gaseous WH2F4, name: tetrafluorodihydridotungsten by ωB97X-D3(BJ) → H-W-H angle 64 degrees
bare Ru(0001), C atom (in C9H10O3Ru; bonded to O, and to 3 Ru of the surface) of reacted tricarbonyl(2,3-dimethylbutadiene)ruthenium (split into C8H10O2Ru (on Ru) and CO (on Ru)), coverage 0.99 per nm² by PBEsol ΔSCF on r2SCAN+rVV10 geometries (remark: its lab check passed, but had no case like this; other products may be lower) → core-level C 1s binding energy (from the Fermi level, calibrated to one measured line) 284.99 eV
Gd/Ta co-substituted Pca2₁ Hf0.5Zr0.5O2 (Gd on 3.12% of cation sites, Ta on 3.12% of cation sites), stress-free, one Hf15Zr15GdTaO64 SQS, homogeneous ferroelectric reversal, oxygen shifting across the cation planes via the Pbcm phase by DFT (LDA) (remark: not checked against measurements) → switching barrier 144.1 meV per formula unit, energy of the reversed state relative to the start, with the dopants left in place 0.5 meV per formula unit, spontaneous polarization (half the charge switched along c) 66.7 μC/cm²
LaNiZn (space group No. 189), geometry optimized at the r²SCAN level by DFT-r2SCAN → mean Fermi velocity 3.96 ×10⁵ m/s
W(110) (clean surface), (cyclopentadienyl)tris(dimethylamido)hafnium adsorbed on a full inhibitor layer of diethyl sulfide (bound by Et2S → C2H5S* + C2H5*; 2.7 per nm²), 1.48 nm² of surface per supercell by transition-state theory on r2SCAN+rVV10 (remark: not checked against measurements; with estimated vibrations) → Arrhenius activation energy of molecular desorption (250 °C) 0.67 eV, log10 of the prefactor of molecular desorption in s⁻¹ (250 °C) 19.1, log10 of the rate constant of molecular desorption in s⁻¹ (150 °C) 11.1, log10 of the rate constant of molecular desorption in s⁻¹ (250 °C) 12.7
amorphous InGaZnO4, Zn atom (bonded to 5 O; 2.37 Å from the defect) at interstitial H (charge -1; as H on metal; nearest metals Zn at 1.7 Å, In at 1.9 Å, Zn at 2.4 Å, In at 3.1 Å and Ga at 3.5 Å) by DFT-r2SCAN (remark: not checked against measurements; a learned potential made the glass; usually not the lowest form at this charge; without the cell's charged background, about 0.2 eV higher per unit of positive charge; with the core hole its sign may differ) → initial-state Zn 1s binding-energy shift (relative to its element's mean in the defect-free film) 0.02 eV, initial-state Zn 1s binding-energy shift (relative to the same atom without the defect) -0.15 eV
amorphous Si2N2O (1.7 NH2/nm², 3.4 OH/nm², 3.4 NH/nm²), reaction Ru(tmm)(CO)3 → Ru(tmm)(CO)2* + CO (Ru(tmm)(CO)3 = tricarbonyl(trimethylenemethane)ruthenium) at a full inhibitor layer of (dimethylamino)trimethylsilane (bound by SiMe3(NMe2) + H* → SiC3H9* + C2H7N; 2.5 per nm²), 1.18 nm² of surface per supercell by HSE06-D3(BJ)//r2SCAN+rVV10 (remark: not checked against measurements; a spectator ligand has slipped on or left its metal; from a constrained structure, not a true saddle; its edge-sharing tetrahedra may be unusually reactive; one patch of a glass that a learned potential made; the slab has a lower form) → transition-state energy (relative to the separated reactants) 2.30 eV, activation barrier (from the adsorbed state) 2.77 eV, shift of the transition-state energy by the inhibitor (inhibited less uninhibited surface, each at its best site) 1.35 eV
the aqueous cleavage of the Si-N bond of Si(NH2)2F-NHSiH3 (a cluster model of silicon nitride) by water, 1 further explicit water, in pure water, associative path by DLPNO-CCSD(T)/CBS//B3LYP-D4 plus ωB97M-V/SMD solvation (remark: this method missed its lab check; ωB97M-V's Si-N barriers are far below those from measured etch rates) → Gibbs energy barrier at 25 °C (largest rise from the reactants or any minimum reached first) 84.1 kJ/mol, log10 of the Eyring rate per bond in s⁻¹ (25 °C, in pure water) -1.9
filled beta-Mn-type Mo3Ni2N, geometry optimized at the r²SCAN level by HSE06 + Boltzmann transport with a constant mean free path (remark: the same calculation in r2SCAN missed its lab check; may not be converged) → ordinary weak-field Hall coefficient at 295 K (negative if electron-like) 4.25 ×10⁻¹⁰ m³/C
an isolated pair of neutral S and Pd atoms, lowest electronic state found, relative to the separate atoms by scalar-relativistic r2SCAN (remark: not checked against measurements) → interaction energy (0.6 Å apart) 768.8 eV, interaction energy (0.7 Å apart) 467.0 eV, interaction energy (0.8 Å apart) 284.0 eV, interaction energy (0.9 Å apart) 168.9 eV, interaction energy (1 Å apart) 101.1 eV, interaction energy (1.1 Å apart) 61.17 eV
Hf0.5Zr0.5O2:Ho (Pca2₁, 6.25% cation-site substitution, 1.56% of O sites vacant for charge balance), no applied stress, one SQS realization with cell contents Hf15Zr15Ho2O63 by DFT-HSE06 (remark: not checked against measurements) → lattice constant a 5.270 Å, lattice constant b 5.062 Å, lattice constant c 5.101 Å
C (space group Fd-3m), Sn on C's site, neutral by PBEsol (partly with r2SCAN force constants) + T-matrix (remark: not checked against measurements; from a small supercell, whose images affect the defect strongly) → resonant phonon-scattering frequency 6.2 THz
AlN with dual cation substitution by Zn (25%) and Hf (25%) in the layered-hexagonal (h-BN-type) phase, layers held planar, no applied stress, one SQS realization with cell contents Al24Zn12Hf12N48 by DFT (LDA) (remark: not checked against measurements) → energy relative to the wurtzite phase 88.4 meV per formula unit
a-SiO2 with 4.1 F/nm², ligand transfer F* + SiCl2(CH3)2 → Cl* + SiFCl(CH3)2, which hands Cl to a top Si atom (originally bonded to 3 O and 1 F), periodic surface cell, 1.45 nm² in area by transition-state theory on r2SCAN+rVV10 (remark: this method missed its lab check on barriers; one patch of a glass that a learned potential made) → log10 of the rate of crossing the barrier in s⁻¹ (from the gas at 1 Torr, per free site, 150 °C) -16.6, log10 of the rate of crossing the barrier in s⁻¹ (from the gas at 1 Torr, per free site, 250 °C) -13.4, log10 of the rate of crossing the barrier in s⁻¹ (from the gas at 1 Torr, per free site, 350 °C) -11.2, log10 of the rate constant of crossing the barrier in s⁻¹ (from the adsorbed state, 150 °C) -10.6, log10 of the rate constant of crossing the barrier in s⁻¹ (from the adsorbed state, 250 °C) -6.4, log10 of the rate constant of crossing the barrier in s⁻¹ (from the adsorbed state, 350 °C) -3.5
CoSi2 (space group No. 225), cleavage along the (100) plane, cubic fluorite, opposite faces terminated by Co and Si respectively, layer spacing 1.33 Å at the cleavage plane by DFT-r2SCAN (remark: r2SCAN probably overstates the clean faces' magnetism) → rigid separation energy (at a rigid opening of 0.15 Å) 0.132 J/m², rigid separation energy (at a rigid opening of 0.3 Å) 0.455 J/m², rigid separation energy (at a rigid opening of 0.45 Å) 0.876 J/m², rigid separation energy (at a rigid opening of 0.6 Å) 1.333 J/m², rigid separation energy (at a rigid opening of 0.8 Å) 1.939 J/m², rigid separation energy (at a rigid opening of 1.05 Å) 2.643 J/m²
gaseous Sb(SiH3), name: (silyl)antimony by binary-encounter-Bethe (BEB) theory on Hartree-Fock orbitals with an ωB97M-V threshold (remark: not checked against measurements) → total electron-impact ionization cross section at 70 eV 9.64 Å², total electron-impact ionization cross section at 100 eV 8.66 Å², total electron-impact ionization cross section at 200 eV 6.14 Å², total electron-impact ionization cross section at 500 eV 3.30 Å², total electron-impact ionization cross section at 1000 eV 1.93 Å²
AlN, C–H complex (C_{N}–H_{i}), charge state 0, Cs symmetry by PBEsol at r2SCAN's lattice → bond length C-H (at the defect) 1.110 Å
AlMe2Cl adsorbed on hydroxylated β-Ga2O3(010), with 5.8 terminal OH and 5.8 bridging OH per nm², undissociated, 0.73 molecules/nm² by r2SCAN+rVV10 → deformation energy of the surface 0.77 eV, deformation energy of the adsorbate 0.64 eV, interaction energy of the deformed adsorbate and surface -3.45 eV, nonlocal dispersion term of the adsorption energy -0.37 eV
dissociation of NbFCl4 into NbFCl3 and Cl in the gas phase by PBE0-D3(BJ)//ωB97X-D3(BJ) (remark: not checked against measurements) → bond dissociation energy at 0 K 3.05 eV
NbAl3 (space group No. 139), O hopping between interstitial positions, fastest direction, in the (001) plane, at 1 bar O2, assuming a dilute solution and no compound formation by r2SCAN+rVV10 + harmonic transition-state theory on rescaled r2SCAN geometries and vibrations (remark: not checked against measurements; beyond the dilute limit, so only a formal value) → log10 of the permeability in atoms/(m s) (100 °C) 32.4, log10 of the permeability in atoms/(m s) (400 °C) 25.8, log10 of the permeability in atoms/(m s) (800 °C) 22.8
monoclinic (P21/c) Hf0.5Zr0.5O2 with Gd on 6.25% of the cation sites and compensating vacancies on 1.56% of the O sites, stress-free, one quasi-random Hf15Zr15Gd2O63 cell by DFT-r2SCAN → mean static permittivity (at fixed strain) 18.7, lowest principal static permittivity (at fixed strain) 15.9, middle principal static permittivity (at fixed strain) 19.3, highest principal static permittivity (at fixed strain) 20.9
unsupported 8-cation-layer ZrO2 (011) slab cleaved from the centrosymmetric orthorhombic Pbcn phase, indices for (a, b, c) = (5.0, 5.6, 5.2) Å, 2 H2O(ads) per 38 Å² on each side by r2SCAN+rVV10 (remark: not checked against measurements; the Pbcn crystal isn't quite a minimum; it may have no barrier to the lower form; sensitive to the arrangement of H; only metastable; the k-mesh can miss a band edge) → electron affinity (from the bulk band edge, mean of both faces) 2.13 eV
reaction W(NH2)2(g) + e⁻ → W(NH2)⁻(g) + NH2(g) by B2GP-PLYP-D3(BJ)//ωB97X-D3(BJ) (remark: not checked against measurements; a ground state's spin is unsure) → thermochemical threshold energy at 0 K 3.51 eV
gas-phase reaction Si(CH3)3(N(C(CH3)(NCH3))(CH3)) → Si(CH3)(N(C(CH3)(NCH3))(CH3)) + C2H6 by optB88-vdW//PBE0-D3(BJ) (remark: not checked against measurements) → reaction enthalpy at 298 K 142.1 kJ/mol